Computed values

Q: What does LDA on rescaled PBEsol geometries give for the A step (close-packed, with a square microfacet) on the Ti-ended (111) surface of cubic TiN (titanium nitride) [Fm-3m, no. 225] (step one layer high on vicinal (335) (terraces 9.5 Å), unreconstructed, termination second lowest in PBEsol energy at midway chemical potentials, lowest-coordinated atom Ti with 3 neighbours, 0.33 more N atoms per period than bulk and terraces) (remark: such dipoles came out smaller than the few measured ones)?
A: The dipole moment per step-edge period μ_step (positive for a work function decrease) is 0.419 D.

Q: What does DFT (PBEsol) give for the step along [-12-10] (that of faces tilted towards (0001)) on the (10-11) surface of hexagonal Co (cobalt) [P63/mmc, no. 194] (monolayer-high step on the unreconstructed (30-34) vicinal surface, 14.5 Å wide terraces with closely spaced top two planes, edge termination second lowest in PBEsol energy, with 7-fold coordinated Co as its least coordinated atom) (remark: such dipoles came out smaller than the few measured ones)?
A: The dipole moment per step-edge period μ_step (positive for a work function decrease) is 0.117 D.